cubic In2O3, complex formed by a Ga atom occupying an In lattice site and a Si atom occupying an In lattice site, charge +1, on the In site with 6 O at 2.13 to 2.23 Å
functional: r2SCAN meta-GGA
remark: such values missed their lab check
initial-state O 1s core-level binding energy shift relative to the pristine crystal for an atom 2.9 Å from the defect center: 0.11 eV
initial-state O 1s core-level binding energy shift relative to the pristine crystal for an atom 3.3 Å from the defect center: 0.63 eV
initial-state O 1s core-level binding-energy shift relative to the perfect crystal (single atom 3.5 Å from the defect center, lower value of the 2 inequivalent sites at that distance): 0.24 eV
O 1s BE(defective) − BE(pristine), initial state only, single atom, higher-valued of 2 kinds of site at 3.5 Å from the defect centre: 0.52 eV
initial-state O 1s core-level binding energy shift relative to the pristine crystal for an atom 3.9 Å from the defect center: 0.54 eV
initial-state O 1s core-level binding energy shift relative to the pristine crystal for an atom 4.3 Å from the defect center: -0.41 eV

a-InGaZnO (In:Ga:Zn = 2:3:1), O atom (bonded to 3 In and 1 Zn; 3.37 Å from the defect) at an O vacancy holding two H (charge 0; as two H on metals; the missing O was bonded to 1 In and 2 Ga; nearest metals In at 1.9 Å, Ga at 2.0 Å, Ga at 2.5 Å, Ga at 3.2 Å and Ga at 3.6 Å)
functional: r2SCAN meta-GGA
remark: such values missed their lab check; a learned potential made the glass; includes a lasting rearrangement of the glass
¹⁷O quadrupole coupling C_Q (eQV_zz/h): 2.90 MHz
EFG asymmetry parameter η: 0.43

SiCH3* → CH3* + Si* step on a η2-CuAl(001) slab with Al/Cu termination, Miller indices referred to axes b < c < a
functional: rev-vdW-DF2
transition-state C–Si bond length for the bond being broken: 2.40 Å
magnitude of the imaginary frequency at the transition state in the rigid-slab approximation: 216 cm⁻¹
total net Bader charge of the adsorbed species in the TS geometry: -1.25 e
ΔE_ZPE‡ for the forward reaction: -0.05 eV

zinc-blende ZnS, Mo interstitial
functional: r2SCAN meta-GGA
remark: the spin is unsure; a lower state may be missing
number of unpaired electrons (q = +3): 3
number of unpaired electrons (q = +2): 2
number of unpaired electrons (q = +1): 1
number of unpaired electrons (q = 0): 0.0
Mo local moment for q = +3 (PAW sphere): 2.33 μ_B
Mo local moment for q = +2 (PAW sphere): 1.56 μ_B

4H-SiC (P63mc), F on C's site next to vanadium (V, which isn't a vacancy) on Si's site, in its lowest form at each charge
functional: HSE06 hybrid DFT
remark: not checked against measurements
formation enthalpy change ΔHf of the defect (q = +2, EF = E_VBM) at -1.5% hydrostatic volumetric strain: 175 meV
formation enthalpy change ΔHf of the defect (q = +2, EF = E_VBM) at +1.5% hydrostatic volumetric strain: -178 meV
formation energy at -2% (001) biaxial strain relative to the unstrained crystal, charge state +2, Fermi level at the valence band maximum: 583 meV
formation energy at +2% (001) biaxial strain relative to the unstrained crystal, charge state +2, Fermi level at the valence band maximum: -313 meV
formation energy at -1% strain under [100] uniaxial stress relative to the unstrained crystal, charge state +2, energetically most favourable orientation, Fermi level at the valence band maximum: 211 meV
formation energy at +1% strain under [100] uniaxial stress relative to the unstrained crystal, charge state +2, energetically most favourable orientation, Fermi level at the valence band maximum: -27 meV

w-AlN, complex formed by a Hf atom occupying an Al lattice site and a Hf atom occupying an Al lattice site, charge +1, spin 1/2, about Cs symmetry, nucleus: Al with 4 N at 1.88 to 1.89 Å, 3.19 Å from the atom with the most spin, mean of 2 alike
functional: HSE06 hybrid DFT
remark: the isotropic part lacks core polarization
²⁷Al principal hyperfine constant Aii (smallest in magnitude): 13.0 MHz
²⁷Al principal hyperfine constant Aii (middle in magnitude): 13.2 MHz
²⁷Al principal hyperfine constant Aii (largest in magnitude): 15.6 MHz

Pb_1 on W(100)
functional: transition-state theory on PBEsol with r2SCAN+rVV10's prefactor
remark: the same calculation in r2SCAN+rVV10 missed its lab check on barriers
adatom hop rate per path along the easy diffusion direction at 25 °C: 0.0077 s⁻¹
adatom hop rate per path along the easy diffusion direction at 100 °C: 6.7 s⁻¹
adatom hop rate per path along the easy diffusion direction at 250 °C: 15000 s⁻¹
adatom hop rate per path along the easy diffusion direction at 400 °C: 1.1e+06 s⁻¹

tetragonal Ru2Al3 (I4/mmm), Ar trapped at a vacancy of Ru, Ar next to 9 Al and 5 Ru
functional: r2SCAN+rVV10 on rescaled r2SCAN geometries
remark: not checked against measurements; the small cell strains the interstitial, raising its energy
binding energy of interstitial argon to the vacancy excluding ZPE (positive for attraction): 5.04 eV
energy released when the vacancy captures an interstitial Ar atom (positive if exothermic, with r²SCAN zero-point correction): 5.06 eV

Ga-Zn-O in the amorphous phase (Ga:Zn at. ratio 2:1), O atom (bonded to 2 Ga and 1 Zn; 2.65 Å from the defect) at an O vacancy holding one H (charge -1; as H on metal; the missing O was bonded to 3 Ga; nearest metals Ga at 1.5 Å, Ga at 1.7 Å, Ga at 2.1 Å, Zn at 3.6 Å and Ga at 3.6 Å)
functional: r2SCAN meta-GGA
remark: such values missed their lab check; a learned potential made the glass; metals trap two of the electrons
¹⁷O quadrupole coupling C_Q (eQV_zz/h): 5.42 MHz
EFG asymmetry parameter η: 0.27

monoclinic ZrO2 (P2_1/c), complex formed by a C atom occupying an O lattice site and a Ga atom occupying a Zr lattice site, charge 0, spin 1/2, on the O site with 3 Zr at a mean 2.09 Å, about C1 symmetry, nucleus: Zr with 7 O at 2.04 to 2.35 Å, 3.32 Å from the atom with the most spin
functional: r2SCAN on HSE06 geometries
remark: this charge is never the stable one; the isotropic part is numerically unsure by about 3 MHz; the isotropic part lacks core polarization; in a test radical the isotropic part was over 25% off the all-electron value
isotropic ⁹¹Zr HFCC: -7.40 MHz

monoclinic Ga2O3, Os atom occupying a Ga lattice site, charge +2, spin 3/2, on the Ga site with 6 O at a mean 2.00 Å, about Cs symmetry, nucleus: Ga with 4 O at 1.82 to 1.92 Å, 3.39 Å from the atom with the most spin
functional: PBEsol on HSE06 geometries
CQ(⁶⁹Ga): 25.3 MHz
N↑ − N↓ in the atom's Voronoi cell: 0.007 electrons

SnF4 (bulk) (I4/mmm), etch reaction SnF4(s) + 3 H(Me2amd)(g) → SnF(Me2amd)3(g) + 3 HF(g) (Me2amd = N,N'-dimethylacetamidinate)
functional: r2SCAN+rVV10
net reaction energy per atom removed: 2.09 eV

wurtzite InN (P6_3mc), Li atom occupying an In lattice site, with chemical potentials relative to the elements of -0.84 eV for Li and 0 eV for In
functional: r2SCAN with HSE06 band edges + a hydrogenic model with r2SCAN's band mass
remark: an unsure finite-size correction; not checked against measurements
energy of formation for net charge +1 with the electron chemical potential at the VBM: 2.71 eV
energy of formation for net charge 0 with the electron chemical potential at the VBM: 3.39 eV

hydroxylated α-Al2O3(0001), with 15.3 bridging OH per nm², surface O atom (bonded to H and 2 Al, and to Zr of the adsorbate; donating 2 H bonds to O; level with the adsorbate-free surface's top heavy atom; one of 3 alike) beside intact adsorbed Zr(OMe)4, coverage 0.73 per nm²
functional: r2SCAN ΔSCF on r2SCAN+rVV10 geometries
remark: its lab check passed, but had no case like this
O 1s core ionization energy (relative to the vacuum level of the surface with no adsorbate, calibrated using one experimental peak): 535.77 eV
XPS chemical shift of O 1s from the substrate component: 1.53 eV
O 1s initial-state shift vs. the substrate line: 1.06 eV
final-state relaxation term in BE(O 1s) − BE(substrate O 1s): 0.47 eV

monoclinic HfO2(-111) surface, hydroxylated to 2.3 terminal OH nm⁻² and 2.3 bridging OH nm⁻², with 2.3 H2O nm⁻², reaction O-H* + ZnEt2 → O-ZnEt* + C2H6 (first ligand exchange), 1.31 nm² cell
functional: r2SCAN+rVV10
remark: other bonds change too
ΔZPE‡ (transition state minus adsorbed state): -0.14 eV
difference in zero-point energy between the transition state and the separated reactants: -0.12 eV
ZPE contribution to the overall reaction energy, with reactants and products both at infinite separation: -0.02 eV

SiH3 adsorbed on Ru(0001) precovered with 3.1 Me-amd per nm², 1.59 nm² cell, Me-amd: N,N'-dimethylacetamidinate
functional: rev-vdW-DF2
minimum adsorbate–surface Si–Ru distance: 2.30 Å
minimum adsorbate–surface H–Ru distance: 1.70 Å
maximum Si–H bond distance in the adsorbate: 1.81 Å

theta-TaN (P-6m2), Sn–vacancy pair moving on the Ta sublattice, path: the lowest for long-range travel
functional: RPBE
remark: a rival form or path lies close; not checked against measurements
migration volume ΔVm = ∂Em/∂P: 3.0 Å^3
rate of change of the diffusion barrier with equibiaxial tensile strain in the (001) plane: -132 meV/%
lowest (signed) strain coefficient of the migration energy among orientations, under uniaxial tension along [100]: -113 meV/%
maximum strain derivative of the migration barrier over orientations, uniaxial stress along [100] (tensile strain positive): 61 meV/%

Si(111), each top Si atom capped by one F, after adsorption of 10.4 F nm⁻², removal of one surface atom as SiF2(g), 1.15 nm² cell
functional: HSE06//r2SCAN+rVV10
remark: not checked against measurements; a rebuilt layer, which a real surface needn't reach; an upper bound
ΔE_removal at the most favorable site found, with any ligands drawn from the surface: 1.23 eV

anatase TiO2 (I4_1/amd), vanadium atom occupying a Ti lattice site, net spin 0 μB at charge +1 and 1 μB at charge 0
functional: r2SCAN meta-GGA
remark: the carrier changes its orbital on the way; from an extrapolated curve; such barriers missed their lab check, and real ones can be far lower
classical activation energy for electron capture at charge +1, from the CC diagram: 0.01 eV

GaN(1-100)–SiO2 interface structure, O atom (bonded to 1 Si at 1.65 Å and 2 Ga at 1.91 to 2.19 Å; 4.8 Å from the defect's centre; 0.8 Å into the amorphous SiO2 from the interface) at an N vacancy (charge +3; 3.4 Å into the GaN from the interface) in a stack
functional: r2SCAN ΔSCF on HSE06 geometries
remark: atoms' shifts narrowly missed their lab check; one small model of the interface; not converged with the cell's size
core-level shift (CLS) of O 1s from its mean binding energy inside the pristine (defect-free) amorphous SiO2: 0.62 eV

a-InGaZnO (In:Ga:Zn = 3:1:2), Zn atom (bonded to 4 O; 3.01 Å from the defect) at two interstitial H from a split H2 (charge 0; as one H on metal and a hydroxyl; the metals nearest to either H are Zn at 1.6 Å, Zn at 1.9 Å, Ga at 2.3 Å, Zn at 2.5 Å and In at 2.7 Å)
functional: r2SCAN meta-GGA
remark: such values missed their lab check; a learned potential made the glass; includes a lasting rearrangement of the glass
C_Q (e²qQ/h) of ⁶⁷Zn: -24.4 MHz
EFG asymmetry parameter η: 0.69

clean Cu(100), surface Cu atom (bonded to 8 Cu, and to Cl of the adsorbate; 0.1 Å above the adsorbate-free surface's top heavy atom) beside intact adsorbed MoO2Cl2, coverage 0.99 per nm²
functional: RPBE ΔSCF on r2SCAN+rVV10 geometries
remark: its lab check passed, but had no case like this; at best metastable, as a reacted form is lower
EB(Cu 2p3/2) (EF = 0, calibrated to one experimental line): 932.49 eV
XPS chemical shift of Cu 2p3/2 from the substrate component: -0.32 eV

reaction Co(CO)3(NO)* → Co(CO)3* + NO* on Al/Co-terminated CoAl(110) precovered with 2.2 CH3CH(CH2)CH3 per nm², 0.91 nm² cell
functional: harmonic transition-state theory on RPBE//rev-vdW-DF2
remark: an adsorbed state may be short-lived; it may split as it lands; the layer rearranges into a higher form than its reference, and a lower one may exist; the barrier may be far too high, as the top wasn't joined to the reactant; no saddle, as the path falls straight to the products; may be too fast, as any rise to the separated fragments isn't counted
log₁₀ of the forward rate constant kf (s⁻¹) at 200 °C: 5.8
log₁₀ of the forward rate constant kf (s⁻¹) at 300 °C: 6.9
log₁₀ of the forward rate constant kf (s⁻¹) at 400 °C: 7.7

the aqueous conversion of [Ru(C2O4)2(H2O)2]²⁻ (octahedral, singlet, ligand bound by 4 carboxyl O) to [Ru(C2O4)2(H2O)3]²⁻ (octahedral, singlet, ligand bound by 3 carboxyl O), balanced by liquid water; ligand, in any protonation state: oxalate
functional: LC-ωPBE-D3(BJ)/SMD//B3LYP-D4 with no outer waters
remark: not checked against measurements
ΔG⦵ at 25 °C: 29.6 kJ/mol

initially bare tetragonal SrTiO3(001), SrO-ended, after replacing 9.9 O per nm² by 2 F each, reaction O(surface) + F2(g) → 2 F(surface) + 1/2 O2(g), 1.21 nm² cell
functional: RPBE//r2SCAN+rVV10
remark: not checked against measurements; a rebuilt layer, which a real surface needn't reach
integral reaction energy at this coverage, averaged from zero coverage: -5.34 eV

gaseous ZnEt(OiPr), name: ethyl(isopropoxo)zinc
functional: G0W0@ωB97X-D3(BJ)//ωB97X-D3(BJ)
remark: not checked against measurements
vertical ionization energy from occupied level 14 (counted from the HOMO, degenerate levels as one): 17.0 eV
vertical ionization energy from occupied level 15 (counted from the HOMO, degenerate levels as one): 17.0 eV
vertical ionization energy from occupied level 16 (counted from the HOMO, degenerate levels as one): 19.1 eV
vertical ionization energy from occupied level 17 (counted from the HOMO, degenerate levels as one): 20.2 eV
vertical ionization energy from occupied level 18 (counted from the HOMO, degenerate levels as one): 22.4 eV
vertical ionization energy from occupied level 19 (counted from the HOMO, degenerate levels as one): 23.9 eV

ordered Hf0.5Zr0.5O2 (Pc), complex formed by a Si atom occupying a Hf lattice site and a vacant O site, polar orthorhombic phase, Hf and Zr in alternate (001) planes, charge -1, spin 1/2, on the O site with 2 Hf and 1 Zr at a mean 2.11 Å, about C1 symmetry, nucleus: Hf with 6 O at 2.01 to 2.28 Å, 3.29 Å from the atom with the most spin
functional: DD-PBE0 on HSE06 geometries
N↑ − N↓ in the atom's Voronoi cell: 0.061 electrons

CaF2 (Fm-3m), interstitial K, in the growth that favours it most, with chemical potentials relative to the elements of 0 eV for K
functional: r2SCAN with HSE06 band edges
remark: a lower state may be missing; not checked against measurements
energy of formation for net charge +1 with the electron chemical potential at the VBM: -4.34 eV
energy of formation for net charge -1 with the electron chemical potential at the VBM: 13.58 eV
formation energy (EF = Eg/2): 0.38 eV

reactant complex (RC) for the addition reaction WO2Cl2 + HCOOH → WO(HCOO)(OH)Cl2 in the gas phase, singlet
functional: ωB97M-V//ωB97X-D3(BJ)
remark: not checked against measurements
ΔH(298 K) relative to separated reactants: -63.1 kJ/mol

cleavage of the Ge-H bond of Ge(SiH3)3-H (a cluster model of SiGe) by F⁻ with NH4⁺ in aqueous solution, 3 further explicit waters, etchant at 1 mol/L, its parts already together, direct path with no adduct
functional: ωB97M-V/SMD//B3LYP-D4
remark: this method missed its lab check; the change with temperature is unreliable; ωB97M-V's barriers for Ge and SiGe are far above those from measured etch rates
Δ‡G at 80 °C (greatest increase from the reactants or any preceding local minimum): 161.2 kJ/mol
log10 of the per-bond transition state theory rate in s⁻¹ at 80 °C with 1 M preformed etchant complex: -11.0

regular O atom near the interface of Si4O5N2 on Si(001), 0.6 Å into the Si from interface 2, total charge +1, reaction: H in a bond of the channel → H on the interface's O
functional: HSE06 hybrid DFT
remark: one path at one site in one model; an end point may not be fully relaxed; the path dips below its end; the reactants have a lower arrangement; not checked against measurements
total-energy change from initial to final state: 0.07 eV

cyclo[CCH2CH2CHCHCH2CH2CH]_ads → cyclo[CCH2CH2CHCHCH2CHCH]_ads + H_ads at the rhodium (100) surface
functional: harmonic transition-state theory on r2SCAN+rVV10//rev-vdW-DF2
remark: the same calculation in rev-vdW-DF2 missed its lab check on barriers
log₁₀ of the forward rate constant kf (s⁻¹) at 200 °C: 13.0
log₁₀ of the forward rate constant kf (s⁻¹) at 300 °C: 13.1
log₁₀ of the forward rate constant kf (s⁻¹) at 400 °C: 13.1
300 °C reverse rate constant per site at unit coverages, log10(k/s⁻¹): 6.1